Calculated properties

crystal; symmetry; case; method; remark; result
Pt1 S1 Se1; P3m1; Bi_Pt (next to 6 Se), on 1 of 8 sublattice sites; vdW-DF-cx; doubtful: it includes the strain energy of another functional's geometry; energy of substitution 1.30 eV
NiCo₂S₄ (nickel cobalt sulfide); I4₁/amd; neutral S_Co, 28-atom host supercell; revTPSS; -; density of states N(E) averaged over approximately EF ± 0.4 eV 0.442 states/eV per atom
Ir1 Ru2; -; (0001) slab, ~13 Å thick ({111} of the parent cubic lattice), outermost Ru replaced by Fe; revPBE; -; "density of states N(E) averaged over approximately EF ± 0.2 eV 1.200 states/eV per atom; spin polarization ratio near the Fermi energy -30.67 %; maximum local spin moment 2.783 μ_B"
δ-hafnium mononitride; -; (001) surface, thickness t = 11.2 Å; WC; doubtful: it includes the strain energy of another functional's geometry; γ_surf 1.65 J/m2